{"formula": "Mg5Sc3", "sg": "I4/mmm, No. 139", "case": "V(Sc)^× (14-fold site), cell size N_atoms = 32", "xc": "SCAN", "density of states N(E) averaged over approximately EF ± 0.4 eV [states/eV per atom]": 0.807}
{"formula": "ordered TaMoSe2.5Te1.5", "sg": "P3m1, No. 156", "case": "Bi(Te) (site 1 of 3), 1 out of 9", "xc": "r2SCAN+rVV10", "density of states N(E) averaged over approximately EF ± 0.4 eV [states/eV per atom]": 0.353, "spin polarization ratio near the Fermi energy [%]": 1.60, "total magnetic moment per cell [μ_B]": 3.025, "largest local magnetic moment (spin contribution) [μ_B]": 0.422}
{"formula": "Ca3AuAl3Ge2", "sg": "P31m, No. 157", "case": "Ge(Al)^×, cell size N_atoms = 27", "xc": "r2SCAN+SOC", "density of states N(E) averaged over approximately EF ± 0.4 eV [states/eV per atom]": 0.212}
{"formula": "MgZr4Se8", "sg": "C2/m", "case": "S substituting for Se (site 1 of 3), 1 in 16", "xc": "DFT-r2SCAN", "density of states N(E) averaged over approximately EF ± 0.4 eV [states/eV per atom]": 0.398}
{"formula": "CuGa5", "sg": "I4/mcm, No. 140", "xc": "LAK", "density of states N(E) averaged over approximately EF ± 0.4 eV [states/eV per atom]": 0.283}
{"formula": "rock-salt InAs", "sg": "Fm-3m", "xc": "DFT-PBEsol", "density of states N(E) averaged over approximately EF ± 0.4 eV [states/eV per atom]": 0.554}
{"formula": "Pt4Cu", "sg": "I4/m", "xc": "v2-sregTM", "density of states N(E) averaged over approximately EF ± 0.4 eV [states/eV per atom]": 1.087}
{"formula": "ordered Ga0.5Al0.5Bi", "sg": "R3m, No. 160", "case": "V(Bi)^× (next to 3 Al and 1 Ga), cell size N_atoms = 28", "xc": "DFT-HSE06", "density of states N(E) averaged over approximately EF ± 0.4 eV [states/eV per atom]": 0.316}
{"formula": "SrIrZn2", "sg": "P63/mmc, No. 194", "case": "Al(Zn), 1 out of 16", "xc": "DFT-PBEsol", "density of states N(E) averaged over approximately EF ± 0.4 eV [states/eV per atom]": 0.516}
{"formula": "W", "sg": "Pm-3n, No. 223", "case": "Fe(W) (12-fold site), 1 out of 32", "xc": "DFT-r2SCAN", "density of states N(E) averaged over approximately EF ± 0.4 eV [states/eV per atom]": 0.405, "spin polarization ratio near the Fermi energy [%]": 6.54, "total magnetic moment per cell [μ_B]": 2.138, "largest local magnetic moment (spin contribution) [μ_B]": 2.516}
{"formula": "CrGaAl2", "sg": "I4/mmm", "case": "Sb substituting for Cr, 1 in 8", "xc": "DFT-r2SCAN", "density of states N(E) averaged over approximately EF ± 0.4 eV [states/eV per atom]": 0.314, "spin polarization ratio near the Fermi energy [%]": -0.14, "total magnetic moment per cell [μ_B]": 2.89, "largest local magnetic moment (spin contribution) [μ_B]": 3.103}
{"formula": "SmFeO3", "sg": "Pnma, No. 62", "xc": "DFT-PBEsol", "density of states N(E) averaged over approximately EF ± 0.4 eV [states/eV per atom]": 1.685, "spin polarization ratio near the Fermi energy [%]": 49.85, "largest local magnetic moment (spin contribution) [μ_B]": 5.173}
{"formula": "MnCoPdNi", "sg": "P42/mmc, No. 131", "case": "Pt(Co), 1 out of 8", "xc": "DFT-r2SCAN", "density of states N(E) averaged over approximately EF ± 0.4 eV [states/eV per atom]": 0.562, "spin polarization ratio near the Fermi energy [%]": -48.68, "total magnetic moment per cell [μ_B]": 52.95, "largest local magnetic moment (spin contribution) [μ_B]": 3.906}
{"formula": "BaSrCd2Hg2", "sg": "Imm2", "xc": "r2SCAN+rVV10", "density of states N(E) averaged over approximately EF ± 0.4 eV [states/eV per atom]": 0.655}
{"formula": "LaNiRhSn2", "sg": "P4/nmm, No. 129", "xc": "HISS", "density of states N(E) averaged over approximately EF ± 0.4 eV [states/eV per atom]": 0.352}
{"formula": "Ti2Ir6B", "sg": "Fm-3m, No. 225", "case": "V(B)^×, cell size N_atoms = 36", "xc": "DFT-r2SCAN", "density of states N(E) averaged over approximately EF ± 0.4 eV [states/eV per atom]": 0.330}
{"formula": "MgLu2Ge2", "sg": "P4/mbm", "xc": "r2SCAN+SOC", "density of states N(E) averaged over approximately EF ± 0.4 eV [states/eV per atom]": 0.250}
{"formula": "Sr2RhNi3Sb4", "sg": "P-4m2, No. 115", "case": "V(Ni)^× (4-fold site), cell size N_atoms = 30", "xc": "DFT-HSE06", "density of states N(E) averaged over approximately EF ± 0.4 eV [states/eV per atom]": 0.446}
{"formula": "Ti5Si", "sg": "Cmmm, No. 65", "case": "Mo(Ti) (site 1 of 3), 1 out of 30", "xc": "DFT-HSE06", "density of states N(E) averaged over approximately EF ± 0.4 eV [states/eV per atom]": 0.798}
{"formula": "YPdGa2", "sg": "Cmcm, No. 63", "case": "Y(Pd)^×, cell size N_atoms = 32", "xc": "DFT-r2SCAN", "density of states N(E) averaged over approximately EF ± 0.4 eV [states/eV per atom]": 0.402}
{"formula": "BaTaRuAs2", "sg": "I-4m2", "xc": "r2SCAN+SOC", "density of states N(E) averaged over approximately EF ± 0.4 eV [states/eV per atom]": 0.474}
{"formula": "CuHf2Bi3", "sg": "P-4m2", "case": "neutral Hf interstitial, 24-atom cell", "xc": "DFT-HSE06", "density of states N(E) averaged over approximately EF ± 0.4 eV [states/eV per atom]": 0.434}
{"formula": "Zr2TiNb3N6", "sg": "P3m1, No. 156", "case": "S(N) (site 3 of 6), 1 out of 24", "xc": "DFT-r2SCAN", "density of states N(E) averaged over approximately EF ± 0.4 eV [states/eV per atom]": 0.344}
{"formula": "Si4C3Ge", "sg": "Pmm2", "case": "N substituting for C (site 2 of 2), 16.7% N", "xc": "LAK", "density of states N(E) averaged over approximately EF ± 0.4 eV [states/eV per atom]": 0.129}
{"formula": "4Hb-TaS2", "sg": "P63/mmc, No. 194", "case": "Sb(Ta) (site 1 of 2), 1 out of 12", "xc": "r2SCAN+D3(BJ)", "density of states N(E) averaged over approximately EF ± 0.4 eV [states/eV per atom]": 0.505}
{"formula": "Mo2CrMn3", "sg": "R-3m, No. 166", "case": "W(Mo), 1 out of 8", "xc": "DFT (LDA)", "density of states N(E) averaged over approximately EF ± 0.4 eV [states/eV per atom]": 1.497, "total magnetic moment per cell [μ_B]": 0.034, "largest local magnetic moment (spin contribution) [μ_B]": 0.005}
{"formula": "CoNi7", "sg": "P-6m2, No. 187", "case": "V(Ni)^× (site 3 of 3), cell size N_atoms = 24", "xc": "DFT-r2SCAN", "density of states N(E) averaged over approximately EF ± 0.4 eV [states/eV per atom]": 1.284, "spin polarization ratio near the Fermi energy [%]": -77.41, "total magnetic moment per cell [μ_B]": 20.65, "largest local magnetic moment (spin contribution) [μ_B]": 2.096}
{"formula": "La8AgSn2", "sg": "C2/m", "xc": "DFT-PBEsol", "density of states N(E) averaged over approximately EF ± 0.4 eV [states/eV per atom]": 1.221, "isotropic shear modulus μ (Hill approximation) [GPa]": 10.97, "aggregate Young's modulus Y (VRH) [GPa]": 29.99, "ν_VRH": 0.366, "vL (polycrystal) [km s⁻¹]": 2.716, "polycrystalline shear wave velocity [km s⁻¹]": 1.248}
{"formula": "TiAl7", "sg": "C2/m, No. 12", "xc": "DFT-PBEsol", "density of states N(E) averaged over approximately EF ± 0.4 eV [states/eV per atom]": 0.502}
{"formula": "Mn4NiAuN2", "sg": "P-6m2", "xc": "DFT-PBEsol", "density of states N(E) averaged over approximately EF ± 0.4 eV [states/eV per atom]": 0.675, "spin polarization ratio near the Fermi energy [%]": -23.79, "largest local magnetic moment (spin contribution) [μ_B]": 2.220}
{"formula": "MgCe2Si2", "sg": "P4/mbm, No. 127", "case": "Zn(Mg), 1 out of 6", "xc": "DFT-PBEsol", "density of states N(E) averaged over approximately EF ± 0.4 eV [states/eV per atom]": 3.218, "total magnetic moment per cell [μ_B]": 6.575, "largest local magnetic moment (spin contribution) [μ_B]": 0.494}
{"formula": "Mg3ScPt12", "sg": "P4/mmm, No. 123", "xc": "r2SCAN+SOC", "density of states N(E) averaged over approximately EF ± 0.4 eV [states/eV per atom]": 0.736}